First-principles data

formula, case, functional, remark, maximum interlayer shear stress [MPa]
antiparallel bilayer PtS2 sliding from AbC AcB to AbC BaC stacking, "sites labeled bottom to top, uppercase for anions and lowercase for cations", optB86b-vdW, not checked against measurements, 565
parallel GaSe homobilayer undergoing a sliding-induced stacking transition from AbbA BccB to AbbA CaaC, "with -4% biaxial strain applied, stacking notation starts at the bottom, capitals mark anions", r2SCAN+rVV10, not checked against measurements; the shear stress is rough, 236